Computed values

When a freestanding 0.59-nm-diameter nanowire oriented along the [001] direction of ZrSi₂ (zirconium disilicide) (Cmcm) (wire stoichiometry Zr₂Si₄, 6 atoms in the 1D unit cell) is calculated with r2SCAN (remark: magnetic here, unlike the bulk, perhaps spuriously), the mean change in bond length on relaxing from the ideal cut is -1.1 % and the largest distance between nuclei across the wire is 4.2 Å.

When a free-standing 1.62 nm diameter [110] nanowire of TaAs (I41md) (58 atoms per repeat, as Ta29As29) is calculated with r2SCAN (remark: partly reconstructed from the ideal cut; a lower structure may have been missed), the mean change in bond length on relaxing from the ideal cut is 3.8 % and the largest distance between nuclei across the wire is 16.5 Å.

We ran r2SCAN on a freestanding 0.48-nm-diameter nanowire oriented along the [0001] direction of NbSi₂ (niobium disilicide) (P6₂22) (wire stoichiometry Nb₃Si₅, 8 atoms in the 1D unit cell) (remark: partly reconstructed from the ideal cut) and found that its mean change in bond length on relaxing from the ideal cut is -0.6 % and its largest distance between nuclei across the wire is 3.7 Å.

When a freestanding 0.8-nm-diameter nanowire oriented along the [110] direction of HfN (hafnium nitride) (Fm3̄m) (wire stoichiometry Hf₇N₇, 14 atoms in the 1D unit cell) is calculated with r2SCAN (remark: magnetic here, unlike the bulk, perhaps spuriously), the mean change in bond length on relaxing from the ideal cut is -2.4 % and the largest distance between nuclei across the wire is 7.2 Å.

We ran r2SCAN on a free-standing 2.03 nm diameter [100] nanowire of TiSi2 (Fddd) (with a the shortest axis and c the longest, 111 atoms per repeat, as Ti37Si74) and found that its mean change in bond length on relaxing from the ideal cut is -0.6 % and its largest distance between nuclei across the wire is 20.1 Å.

We ran PBEsol on a freestanding 0.59-nm-diameter nanowire oriented along the [100] direction of Ni (nickel) (Fm3̄m) (9 atoms/cell) and found that its mean change in bond length on relaxing from the ideal cut is -2.6 % and its largest distance between nuclei across the wire is 4.6 Å.

We ran r2SCAN on a freestanding 0.73-nm-diameter nanowire oriented along the [100] direction of PdSi (palladium monosilicide) (Pnma) (wire stoichiometry Pd₈Si₈, 16 atoms in the 1D unit cell) (remark: partly reconstructed from the ideal cut) and found that its mean change in bond length on relaxing from the ideal cut is -1.7 % and its largest distance between nuclei across the wire is 6.5 Å.

When a freestanding 0.47-nm-diameter nanowire oriented along the [100] direction of intermetallic Cu₃Al (Pmmn) (6 atoms per axial period (Al₂Cu₄), setting with b longer than a) is calculated with r2SCAN, the mean change in bond length on relaxing from the ideal cut is -3.1 % and the largest distance between nuclei across the wire is 2.8 Å.